Simulation summary

Fr$_{2}$Na$_{3}$Cl$_{5}$ (C2/m, No. 12) | PBEsol | heat of formation -1.86 eV/atom
Y$_{4}$Ru$_{3}$In (P4/mmm, No. 123) | PBEsol+DMFT | largest screened d-shell local moment in the paramagnetic phase 0.134 μ_B | maximum equal-time d-shell moment 1.488 μ_B | effective mass enhancement 1.104
Cu2ZnSiS2Se2 (Fmm2) | LDA | m$_{e}$* 0.14 m₀
Ca6MgCd3Ga2 (I4mm) | PBEsol | compression modulus 36 GPa